Computed values

Q: What does r2SCAN+rVV10 give for SrY5Se6 in C2/m?
A: The mean Bader effective charge Q_B of Sr is 1.36 e, the mean Bader effective charge Q_B of Y is 1.70 e and the mean Bader effective charge Q_B of Se is -1.65 e.

Task: estimate the DFT (r2SCAN) result for Mg3RuPd2In3 in P-62m.
Answer: mean Bader effective charge Q_B of Mg 1.57 e, mean Bader effective charge Q_B of Ru -1.30 e, mean Bader effective charge Q_B of Pd -1.53 e and mean Bader effective charge Q_B of In -0.11 e